| Crystal | Symmetry | Case | Method | Remark | Mean electron mass [electron masses] |
|---|---|---|---|---|---|
| Li2TaNbO6 | R3 | +4.5% shear strain between [1-100] and [11-20] | GLLB-SC | - | 1.19 |
| α-TeO2 | P41212 | -3.6% uniaxial strain along [110], other dimensions held | DFT-PBE | - | 0.65 |
| GaAl2Sb3 | Imm2 | [010] axis strained by +2%, remaining dimensions unchanged | AM05 | - | 0.04 |
| CdBr2 | - | 2D sheet, constrained to the CdCl2 lattice | DFT-PBEsol | - | 0.35 |
| Ba2ZrPbO6 | P4/mmm | - | DFT-PBEsol | - | 0.21 |
| M'-LuTaO4 | P2/c | uniaxial strain ε = +1% along [010] | AM05 | - | 1.97 |
| WMo3Se2Te6 | P-6m2 | - | DFT-PBEsol | - | 0.56 |
| Al4As3Sb | Amm2 | - | DFT-r2SCAN | doubtful | 0.21 |